crystal & case & theory & remark & isotropic ⁴³Ca hyperfine coupling a [MHz] & anisotropic ⁴³Ca hyperfine constant b (A∥ = a + 2b) [MHz] \\
\hline
corundum (alumina) & complex formed by a Cl-for-O substitution and a Ca-for-Al substitution, charge +2, spin 1, about C1 symmetry, nucleus: Ca with 7 O at 2.09 to 2.84 Å and 1 Cl at 2.50 Å, part of the defect, 4.04 Å from the atom with the most spin & r2SCAN on HSE06 geometries & the isotropic part lacks core polarization & -11.1 & -1.84 \\
AlN (aluminum nitride) & complex formed by a Mg-for-Al substitution and a Ca-for-Al substitution, charge -1, spin 1/2, about Cs symmetry, nucleus: Ca with 5 N at 2.18 to 2.89 Å, part of the defect, 2.19 Å from the atom with the most spin & PBEsol on HSE06 geometries & the isotropic part lacks core polarization & 0.48 & -8.52 \\